compound & space group & case & method & result \\
\hline
19H-silicon carbide & - & +2% biaxial strain in the (10-10) plane, other dimensions held & non-SCC DFTB (tight binding) & energy relative to the unstrained cell 11.91 meV/atom; mean in-plane stress, positive in tension 8.117 GPa \\
monoclinic CoCuNi & C2, #5 & -4.5% biaxial strain in the (010) plane & MACE-MPA-0 (machine-learned potential) & energy relative to the unstrained cell 52.36 meV/atom; mean in-plane stress, positive in tension -16.87 GPa \\
trigonal S₄SnZr & P3m1, #156 & +3% shear strain between [1-100] and [0001] & PBE+D3(BJ) & energy relative to the unstrained cell 0.537 meV/atom; shear stress 0.248 GPa \\
orthorhombic Al₃InSb₄ & Pmm2, #25 & -2.25% biaxial strain in the (100) plane & DFT-PBE & energy relative to the unstrained cell 9.771 meV/atom; mean in-plane stress, positive in tension -2.225 GPa \\
Mg2CdZnO4 & C2/m & +1% biaxial strain in the (100) plane & CHGNet 0.3.0 (machine-learned potential) & energy relative to the unstrained cell 0.956 meV/atom; mean in-plane stress, positive in tension 1.561 GPa \\
Li3Bi & P63/mmc & +1.6% uniaxial strain along [11-20] & vdW-DF-C09 & energy relative to the unstrained cell 1.124 meV/atom; uniaxial stress, positive in tension 1.005 GPa \\
rhombohedral AlAsGaSb & R3m, #160 & +2% uniaxial strain along [0001], other dimensions held & DFT (LDA) & energy relative to the unstrained cell 3.681 meV/atom; uniaxial stress, positive in tension 2.438 GPa \\
AuSn8Sb & C222 & -2.4% biaxial strain in the (001) plane, other dimensions held & PET-OMAD-S (machine-learned potential) & energy relative to the unstrained cell 11.79 meV/atom; mean in-plane stress, positive in tension -3.154 GPa \\
monoclinic Al₃IrRh₂ & C2/m, #12 & -3.6% biaxial strain in the (001) plane & PET-OMat-S (machine-learned potential) & energy relative to the unstrained cell 47.31 meV/atom; mean in-plane stress, positive in tension -16.93 GPa \\
orthorhombic Al₄CoNiPt₂ & Amm2, #38 & +4.5% biaxial strain in the (001) plane & PET-OMat-S (machine-learned potential) & energy relative to the unstrained cell 37.78 meV/atom; mean in-plane stress, positive in tension 9.696 GPa \\
Ga4Al4N7As & Pm & +0.8% uniaxial strain along [100] & PET-OMat-S (machine-learned potential) & energy relative to the unstrained cell 0.601 meV/atom; uniaxial stress, positive in tension 1.945 GPa \\
monoclinic AlGaIn₄N₆ & Cm, #8 & +1% uniaxial strain along [001] & GFN1-xTB (tight binding) & energy relative to the unstrained cell 0.376 meV/atom; uniaxial stress, positive in tension 0.762 GPa \\
cubic MoTiV₄ & F-43m, #216 & -0.8% uniaxial strain along [001] & CHGNet 0.3.0 (machine-learned potential) & energy relative to the unstrained cell 0.231 meV/atom; uniaxial stress, positive in tension -0.610 GPa \\
rhombohedral Li₂NbO₆Ta & R3, #146 & +3% biaxial strain in the (0001) plane, other dimensions held & CHGNet 0.3.0 (machine-learned potential) & energy relative to the unstrained cell 11.65 meV/atom; mean in-plane stress, positive in tension 4.827 GPa \\
tetragonal GaInN₄Y₂ & P-42m, #111 & +1.5% biaxial strain in the (100) plane & DFT-PBE & energy relative to the unstrained cell 2.204 meV/atom; mean in-plane stress, positive in tension 1.446 GPa \\
GeSb₂Te₄ (GST124) & - & sheet, -0.75% biaxial strain in its plane & PET-MAD-S 1.6 (machine-learned potential) & energy relative to the unstrained cell 0.714 meV/atom; mean in-plane stress, positive in tension -0.698 N/m \\
orthorhombic Ge₂Si & Imma, #74 & +1.5% shear strain between [001] and [100] & Tersoff (force field) & energy relative to the unstrained cell 1.040 meV/atom; shear stress 1.022 GPa \\
monoclinic N₃Ru₂Ta₄ & C2/m, #12 & +1.5% biaxial strain in the (001) plane & MACE-MPA-0 (machine-learned potential) & energy relative to the unstrained cell 5.607 meV/atom; mean in-plane stress, positive in tension 4.646 GPa \\
monoclinic HfTiO₄ (hafnium titanate) & P2₁, #4 & +2% uniaxial strain along [001] & DFT-PBEsol & energy relative to the unstrained cell 2.829 meV/atom; uniaxial stress, positive in tension 4.713 GPa \\
orthorhombic Sn₂TiZr & Pmn2₁, #31 & -2.25% biaxial strain in the (010) plane, other dimensions held & DFT (LDA) & energy relative to the unstrained cell 17.36 meV/atom; mean in-plane stress, positive in tension -6.354 GPa \\
WS₂ (tungsten disulphide) & - & sheet, +2% biaxial strain in its plane & Stillinger-Weber (force field) & energy relative to the unstrained cell 10.50 meV/atom; mean in-plane stress, positive in tension 2.847 N/m \\
L12 FeNi₃ & Pm-3m, #221 & +2.4% biaxial strain in the (110) plane & EAM (force field) & energy relative to the unstrained cell 20.19 meV/atom; mean in-plane stress, positive in tension 11.70 GPa \\
tetragonal Al₅As₄P & I-4, #82 & -4.5% biaxial strain in the (001) plane, other dimensions held & GFN1-xTB (tight binding) & energy relative to the unstrained cell 46.19 meV/atom; mean in-plane stress, positive in tension -8.554 GPa \\
monoclinic O₅Y₂Zr & C2/c, #15 & +0.75% biaxial strain in the (001) plane & DFT-PBE & energy relative to the unstrained cell 1.268 meV/atom; mean in-plane stress, positive in tension 1.853 GPa \\